PBEsol ΔSCF on r²SCAN geometries predicts that Ga-site vanadium in InGaZnO₄ (indium gallium zinc oxide) [P2/m] (Ga and Zn ordered in rows, charge +2, atom: Zn with 5 O at 1.96 to 2.27 Å, 3.4 Å from the defect) (remark: such values missed their lab check, which had only other elements) has a core-level Zn 2p binding-energy shift (relative to the perfect crystal) of 0.78 eV.